a 3-layer stack of α-In2Se3-type In2S3 (fourfold side down) in AbBcA BaAcB AbBcA stacking, sites lettered from the bottom, anions in capitals; rev-vdW-DF2 (remark: not checked against measurements; rough, as the gap is nearly or fully closed); Δz between the facing atomic planes of layers 1 and 2 (bottom layer = 1) 2.914 angstrom; Δz between the facing atomic planes of layers 2 and 3 (bottom layer = 1) 2.912 angstrom
5-layer stack of H-MoTe2 in AbA BcB CaC BcB AbA stacking, anion positions in capital letters, lowest atomic plane first; rev-vdW-DF2 (remark: not checked against measurements; sensitive to the choice of valence shells); Δz between the facing atomic planes of layers 1 and 2 (bottom layer = 1) 3.439 angstrom; Δz between the facing atomic planes of layers 2 and 3 (bottom layer = 1) 3.443 angstrom; Δz between the facing atomic planes of layers 3 and 4 (bottom layer = 1) 3.443 angstrom; Δz between the facing atomic planes of layers 4 and 5 (bottom layer = 1) 3.439 angstrom